First-principles data

* BaGa2Ni [#166]: WC density of states within about 0.2 eV of the Fermi level 0.741 states/eV per atom, mean Fermi velocity 4.400 10⁵ m/s
* Fe3Pt2Pd [P4/mmm], (101) surface, 10.4 Å film: HSE density of states within about 0.2 eV of the Fermi level 0.386 states/eV per atom, spin polarisation near the Fermi level -37.53 %, largest spin moment on one atom 3.482 μB
* Fe4Si2Zr (001) surface [#136], 3.7 Å slab: PBEsol+SOC density of states within about 0.2 eV of the Fermi level 1.389 states/eV per atom, largest spin moment on one atom 2.572 μB, largest orbital moment on one atom, in size 0.080 μB
* SrNi4P2 [Cmmm], (100) surface, 9.7 Å film: HSE density of states within about 0.2 eV of the Fermi level 0.372 states/eV per atom
* LaRh4Sn6 (001) surface [#121], 9.6 Å slab: HSEsol density of states within about 0.2 eV of the Fermi level 0.371 states/eV per atom
* Al3Co2Fe (101) surface [#123], 5.4 Å slab: r²SCAN density of states within about 0.2 eV of the Fermi level 0.411 states/eV per atom, spin polarisation near the Fermi level -12.62 %, largest spin moment on one atom 2.777 μB
* AlMg2Pd (0001) surface [#194], 12.9 Å slab: r2SCAN+SOC (remark: doubtful) density of states within about 0.2 eV of the Fermi level 0.328 states/eV per atom
* NiPS (100) surface [#14], 11.0 Å slab: HSE density of states within about 0.2 eV of the Fermi level 0.503 states/eV per atom
* Mo2Ta2W (010) surface [#42], 9.1 Å slab: HSE density of states within about 0.2 eV of the Fermi level 0.544 states/eV per atom
* Ti2Al [P63/mmc], (10-10) surface, 3.9 Å film: r2SCAN+rVV10 density of states within about 0.2 eV of the Fermi level 2.084 states/eV per atom
* MgNiSc, (001) film, approximately 8 Å thick, indexed in the ordered unit cell, with In on the outermost Mg sites: r²SCAN density of states within about 0.2 eV of the Fermi level 0.555 states/eV per atom
* BaP2Pd2Sr (11-20) surface [#164], 8.3 Å slab: r²SCAN density of states within about 0.2 eV of the Fermi level 0.673 states/eV per atom
* CoCuSn6 (10-10) surface [#148], 7.0 Å slab: r²SCAN density of states within about 0.2 eV of the Fermi level 0.451 states/eV per atom
* W4B3 [C2/m]: r²SCAN density of states within about 0.2 eV of the Fermi level 0.429 states/eV per atom
* Ir8Ti (110) surface [#139], 17.2 Å slab: r²SCAN density of states within about 0.2 eV of the Fermi level 1.107 states/eV per atom
* Fe5Ga (100) surface [#65], 3.9 Å slab: r2SCAN+SOC density of states within about 0.2 eV of the Fermi level 0.703 states/eV per atom, largest spin moment on one atom 2.983 μB, largest orbital moment on one atom, in size 0.056 μB
* Ge3NiPt5 [#38]: GGA-PBEsol density of states within about 0.2 eV of the Fermi level 0.278 states/eV per atom, shear modulus (Hill average) 44.61 GPa, Young's modulus (Hill average) 124.6 GPa, Poisson's ratio (Hill average) 0.396, longitudinal speed of sound in a polycrystal 4.058 km/s, transverse speed of sound in a polycrystal 1.683 km/s
* SrPd4Si4 [I4/m], (100) surface, 8.3 Å film: mBEEF density of states within about 0.2 eV of the Fermi level 0.256 states/eV per atom
* NbTi (110) surface [#139], 11.4 Å slab: vdW-DF2 density of states within about 0.2 eV of the Fermi level 1.530 states/eV per atom
* MoTa3 (010) surface [#11], 6.9 Å slab: GGA-PBEsol density of states within about 0.2 eV of the Fermi level 1.021 states/eV per atom
* Mg3Sr4Zn2 [#12]: GGA-PBEsol density of states within about 0.2 eV of the Fermi level 0.841 states/eV per atom, shear modulus (Hill average) 10.66 GPa, Young's modulus (Hill average) 27.42 GPa, Poisson's ratio (Hill average) 0.287, longitudinal speed of sound in a polycrystal 3.344 km/s, transverse speed of sound in a polycrystal 1.828 km/s
* CuFe2S3 (010) surface [#62], 9.6 Å slab: r²SCAN density of states within about 0.2 eV of the Fermi level 0.412 states/eV per atom
* Au6Ag5Ge [C2/m], (010) surface, 8.6 Å film: r²SCAN density of states within about 0.2 eV of the Fermi level 0.344 states/eV per atom
* AgSr5Zn4 (110) surface [#123], 10.7 Å slab: HSE (remark: doubtful) density of states within about 0.2 eV of the Fermi level 0.726 states/eV per atom